Calculated properties

| formula | symmetry | theory | optical absorption edge at 1 μm⁻¹ (direct transitions only) [eV] | calculated excess of the optical onset over the energy gap [eV] | optical absorption edge at 10 μm⁻¹ (direct transitions only) [eV] | 589 nm absorption coefficient due to k-conserving transitions [per μm] | ideal PCE at 0.5 μm absorber thickness (direct transitions only) [%] |
|---|---|---|---|---|---|---|---|
| MnZrCl6 | R-3 | r2SCAN+U+rVV10 shifted to the HSE06 gap | 4.02 | 0.03 | 4.22 | 0.00 | 0.0 |